Computed values

[DD-r²SCANH] cubic perovskite SnBaO3: computed band-gap energy = 3.41 eV [expt.: band gap 3.0 eV (perovskite, approximate)]
[MACE-MPA-0 (machine-learned potential)] Pt2Nb in I4/mmm, #139: ΔEf = -0.67 eV/atom
[PBEsol] PtMo2C in P-3m1, #164: single-crystal elastic constant C13 = 218.8 GPa, single-crystal elastic constant C33 = 552.3 GPa, single-crystal elastic constant C44 = 141.8 GPa, Voigt-Reuss-Hill Poisson ratio ν_VRH = 0.307, polycrystalline longitudinal sound velocity = 5.992 km s⁻¹, transverse sound velocity vt of the polycrystalline aggregate = 3.164 km s⁻¹
[r2SCAN] HfGa2-type Al2Ti, W substitutional on Al (next to 8 Al and 4 Ti), substitution level 1/16: substitution energy = 1.03 eV